InGa4AlN6 (P3) / DFT (PBEsol) / volume: 11.8 Å3/atom
AlB2P3 (Cmc21) / r2SCAN+D4 / calculated direct band gap: 1.452 eV